RbKAsH (space group Cm) was studied in r²SCAN+rVV10, where its 4p orbital population per As atom (occupied states) equals 4.4, its As 4p-band center vs. VBM (occupied states) equals -0.83 eV, its 1s orbital population per H atom (occupied states) equals 1.1 and its H 1s-band center vs. VBM (occupied states) equals -5.91 eV.

Th₂CH₂ (space group P3̄m1, trigonal) was studied in DFT (r2SCAN), where its 6d orbital population per Th atom (occupied states) equals 2.5, its 5f orbital population per Th atom (occupied states) equals 0.5, its occupied Th 5f band center relative to the Fermi level equals -2.39 eV, its 2p orbital population per C atom (occupied states) equals 3.1, its occupied C 2p band center relative to the Fermi level equals -2.18 eV and its 1s orbital population per H atom (occupied states) equals 1.1.

Within DFT (r2SCAN), NaLiBeF4 (space group Pnma) is found to have a 2p orbital population per F atom (occupied states) of 5.7 and a F 2p-band center vs. VBM (occupied states) of -1.21 eV.

Within DFT (r2SCAN), Pd₂Pt₈Al (space group Immm, orthorhombic) is found to have a 4d orbital population per Pd atom (occupied states) of 9.2, an occupied Pd 4d band center relative to the Fermi level of -2.78 eV, a 5d orbital population per Pt atom (occupied states) of 8.9, an occupied Pt 5d band center relative to the Fermi level of -3.39 eV, a 3p orbital population per Al atom (occupied states) of 2.1 and an occupied Al 3p band center relative to the Fermi level of -5.20 eV.

C11H15Cl2NO2 (space group P21) was studied in r²SCAN+rVV10, where its 2p orbital population per N atom (occupied states) equals 3.9, its N 2p-band center vs. VBM (occupied states) equals -7.10 eV, its 3p orbital population per Cl atom (occupied states) equals 5.4 and its Cl 3p-band center vs. VBM (occupied states) equals -1.49 eV.

Within DFT (r2SCAN), tungsten diphosphide (WP₂) (space group Cmc2₁, orthorhombic) is found to have a 5d orbital population per W atom (occupied states) of 5.2, an occupied W 5d band center relative to the Fermi level of -3.48 eV, a 3p orbital population per P atom (occupied states) of 3.4 and an occupied P 3p band center relative to the Fermi level of -4.87 eV.

Within DFT (r2SCAN), Cr₁₂BP₃ (space group P1, triclinic) is found to have a 3d orbital population per Cr atom (occupied states) of 5.1, an occupied Cr 3d band center relative to the Fermi level of -2.32 eV, a 2p orbital population per B atom (occupied states) of 2.8, an occupied B 2p band center relative to the Fermi level of -3.41 eV, a 3p orbital population per P atom (occupied states) of 3.7 and an occupied P 3p band center relative to the Fermi level of -5.30 eV.

Within DFT (r2SCAN), ScCr₆Ge₆ (space group Amm2, orthorhombic) is found to have a 4p orbital population per Ge atom (occupied states) of 2.9 and an occupied Ge 4p band center relative to the Fermi level of -3.56 eV.

HfZrTiNi2Pd2As4 (space group Pm) was studied in DFT (r2SCAN), where its 3d orbital population per Ni atom (occupied states) equals 8.9, its occupied Ni 3d band center relative to the Fermi level equals -2.38 eV, its 4d orbital population per Pd atom (occupied states) equals 9.2, its occupied Pd 4d band center relative to the Fermi level equals -3.78 eV, its 4s orbital population per As atom (occupied states) equals 1.6 and its occupied As 4s band center relative to the Fermi level equals -12.18 eV.

K₂Ga₄O₇ (space group P3̄1m, trigonal) was studied in DFT (r2SCAN), where its 3p orbital population per K atom (occupied states) equals 5.9, its K 3p-band center vs. VBM (occupied states) equals -12.03 eV, its 4s orbital population per Ga atom (occupied states) equals 0.5, its Ga 4s-band center vs. VBM (occupied states) equals -5.15 eV, its 4p orbital population per Ga atom (occupied states) equals 0.8 and its Ga 4p-band center vs. VBM (occupied states) equals -2.95 eV.

Ba₄AgTa₃O₁₂ (space group Im3̄m, cubic) was studied in DFT (r2SCAN), where its 2p orbital population per O atom (occupied states) equals 5.0 and its O 2p-band center vs. VBM (occupied states) equals -4.67 eV.

Within r²SCAN+rVV10, CdPdH₂F₈ (space group C2/m, monoclinic) is found to have a 2p orbital population per F atom (occupied states) of 5.6 and a F 2p-band center vs. VBM (occupied states) of -2.96 eV.

Sr₆V₉O₂S₂₂ (space group P1̄, triclinic) was studied in DFT (r2SCAN), where its 3d orbital population per V atom (occupied states) equals 3.5, its V 3d-band center vs. VBM (occupied states) equals -2.63 eV, its 2p orbital population per O atom (occupied states) equals 4.9, its O 2p-band center vs. VBM (occupied states) equals -4.93 eV, its 3p orbital population per S atom (occupied states) equals 4.7 and its S 3p-band center vs. VBM (occupied states) equals -3.14 eV.

Within DFT (r2SCAN), HfZrInC (space group P3̄m1, trigonal) is found to have a 5d orbital population per Hf atom (occupied states) of 2.9, a 4d orbital population per Zr atom (occupied states) of 2.9, an occupied Zr 4d band center relative to the Fermi level of -2.42 eV, a 5s orbital population per In atom (occupied states) of 1.2, an occupied In 5s band center relative to the Fermi level of -5.28 eV and a 5p orbital population per In atom (occupied states) of 2.2.

Sc₂Ti₃Ge₄ (space group P2₁/c, monoclinic) was studied in DFT (r2SCAN), where its 4p orbital population per Ge atom (occupied states) equals 3.2 and its occupied Ge 4p band center relative to the Fermi level equals -2.92 eV.

Within DFT (r2SCAN), PdPtCuSn (space group F4̄3m, cubic) is found to have a 5s orbital population per Sn atom (occupied states) of 1.3, an occupied Sn 5s band center relative to the Fermi level of -8.74 eV, a 5p orbital population per Sn atom (occupied states) of 2.8 and an occupied Sn 5p band center relative to the Fermi level of -4.52 eV.

FeInVF₆ (space group C2, monoclinic) was studied in r²SCAN+U, where its 3d orbital population per Fe atom (occupied states) equals 6.1, its Fe 3d-band center vs. VBM (occupied states) equals -3.29 eV, its 5s orbital population per In atom (occupied states) equals 1.9, its In 5s-band center vs. VBM (occupied states) equals -1.61 eV, its 5p orbital population per In atom (occupied states) equals 0.3 and its In 5p-band center vs. VBM (occupied states) equals -5.35 eV.

La₂ZnPdO₆ (space group P2₁/c, monoclinic) was studied in DFT (r2SCAN), where its 4d orbital population per Pd atom (occupied states) equals 7.9, its Pd 4d-band center vs. VBM (occupied states) equals -3.50 eV, its 2p orbital population per O atom (occupied states) equals 4.9 and its O 2p-band center vs. VBM (occupied states) equals -2.35 eV.

SrBiAuSe₃ (space group P2₁/m, monoclinic) was studied in r²SCAN+rVV10, where its 6s orbital population per Bi atom (occupied states) equals 1.9, its occupied Bi 6s band center relative to the Fermi level equals -10.92 eV, its 6p orbital population per Bi atom (occupied states) equals 2.4, its 5d orbital population per Au atom (occupied states) equals 9.6, its occupied Au 5d band center relative to the Fermi level equals -4.50 eV and its 4p orbital population per Se atom (occupied states) equals 4.8.

Within r²SCAN+U, BiMnFeCmO₆ (space group P2₁, monoclinic) is found to have a 6s orbital population per Bi atom (occupied states) of 1.8, a Bi 6s-band center vs. VBM (occupied states) of -9.40 eV, a 6p orbital population per Bi atom (occupied states) of 1.3, a Bi 6p-band center vs. VBM (occupied states) of -5.02 eV, a 3d orbital population per Mn atom (occupied states) of 4.8 and a Mn 3d-band center vs. VBM (occupied states) of -5.02 eV.

Within DFT (r2SCAN), ordered Ge₀.₂₅Si₀.₇₅O₂ (space group P3₂21, trigonal) is found to have a 4s orbital population per Ge atom (occupied states) of 0.5, a Ge 4s-band center vs. VBM (occupied states) of -7.95 eV, a 4p orbital population per Ge atom (occupied states) of 1.0, a Ge 4p-band center vs. VBM (occupied states) of -4.39 eV, a 3p orbital population per Si atom (occupied states) of 0.9 and a Si 3p-band center vs. VBM (occupied states) of -4.33 eV.

Within r²SCAN+rVV10, Na2AgPaCl8 (space group P2/m) is found to have a 4d orbital population per Ag atom (occupied states) of 9.8, an Ag 4d-band center vs. VBM (occupied states) of -1.85 eV, a 6d orbital population per Pa atom (occupied states) of 2.5, a 5f orbital population per Pa atom (occupied states) of 1.6, a Pa 5f-band center vs. VBM (occupied states) of -3.19 eV and a 3p orbital population per Cl atom (occupied states) of 5.4.

Au₂Zn₂Sn (space group P4/mbm, tetragonal) was studied in DFT (r2SCAN), where its 5p orbital population per Sn atom (occupied states) equals 2.8 and its occupied Sn 5p band center relative to the Fermi level equals -3.84 eV.

Within r²SCAN+rVV10, C₆H₆BrCdNO₃ (space group P1̄, triclinic) is found to have a 2p orbital population per C atom (occupied states) of 2.6, a C 2p-band center vs. VBM (occupied states) of -4.72 eV, a 2p orbital population per O atom (occupied states) of 4.9, an O 2p-band center vs. VBM (occupied states) of -3.10 eV, a 4p orbital population per Br atom (occupied states) of 5.6 and a Br 4p-band center vs. VBM (occupied states) of -1.02 eV.

Rb4IrO6 (space group R-3c) was studied in DFT (r2SCAN), where its 4p orbital population per Rb atom (occupied states) equals 5.9, its occupied Rb 4p band center relative to the Fermi level equals -10.30 eV, its 5d orbital population per Ir atom (occupied states) equals 5.7, its occupied Ir 5d band center relative to the Fermi level equals -6.28 eV, its 2p orbital population per O atom (occupied states) equals 4.9 and its occupied O 2p band center relative to the Fermi level equals -2.59 eV.

Within r²SCAN+rVV10, C₂₂H₂₈CoN₂O₁₀ (space group P1̄, triclinic) is found to have a 2p orbital population per C atom (occupied states) of 2.6, a C 2p-band center vs. VBM (occupied states) of -5.79 eV, a 2p orbital population per O atom (occupied states) of 4.8 and an O 2p-band center vs. VBM (occupied states) of -4.96 eV.

CsScAmSe₅ (space group Cmcm, orthorhombic) was studied in r²SCAN+rVV10, where its 5p orbital population per Cs atom (occupied states) equals 6.0, its occupied Cs 5p band center relative to the Fermi level equals -8.20 eV, its 3d orbital population per Sc atom (occupied states) equals 1.6, its 6d orbital population per Am atom (occupied states) equals 2.2, its 5f orbital population per Am atom (occupied states) equals 6.3 and its occupied Am 5f band center relative to the Fermi level equals -1.08 eV.

Within r²SCAN+rVV10, CaPb4Te5 (space group I4/mmm) is found to have a 6s orbital population per Pb atom (occupied states) of 1.9, a Pb 6s-band center vs. VBM (occupied states) of -7.49 eV, a 6p orbital population per Pb atom (occupied states) of 1.8, a 5s orbital population per Te atom (occupied states) of 1.8, a Te 5s-band center vs. VBM (occupied states) of -10.57 eV and a 5p orbital population per Te atom (occupied states) of 4.6.

SrRuIrGe2 (space group I-4m2) was studied in DFT (r2SCAN), where its 4d orbital population per Ru atom (occupied states) equals 7.6, its occupied Ru 4d band center relative to the Fermi level equals -2.17 eV, its 5d orbital population per Ir atom (occupied states) equals 8.2, its occupied Ir 5d band center relative to the Fermi level equals -2.93 eV, its 4s orbital population per Ge atom (occupied states) equals 1.5 and its occupied Ge 4s band center relative to the Fermi level equals -9.15 eV.

TaRh₃Zn₂ (space group P4/mmm, tetragonal) was studied in DFT (r2SCAN), where its 5d orbital population per Ta atom (occupied states) equals 3.8, its occupied Ta 5d band center relative to the Fermi level equals -4.00 eV, its 4d orbital population per Rh atom (occupied states) equals 8.5, its occupied Rh 4d band center relative to the Fermi level equals -3.02 eV, its 3d orbital population per Zn atom (occupied states) equals 10 and its occupied Zn 3d band center relative to the Fermi level equals -7.28 eV.

YFeCuGe₂ (space group I4̄m2, tetragonal) was studied in DFT (r2SCAN), where its 4s orbital population per Ge atom (occupied states) equals 1.4, its occupied Ge 4s band center relative to the Fermi level equals -9.42 eV, its 4p orbital population per Ge atom (occupied states) equals 3.2 and its occupied Ge 4p band center relative to the Fermi level equals -3.53 eV.

RbSb(CO₃)₂ (space group C2/c, monoclinic) was studied in DFT (r2SCAN), where its 2p orbital population per C atom (occupied states) equals 1.4, its C 2p-band center vs. VBM (occupied states) equals -5.71 eV, its 2p orbital population per O atom (occupied states) equals 4.8 and its O 2p-band center vs. VBM (occupied states) equals -3.10 eV.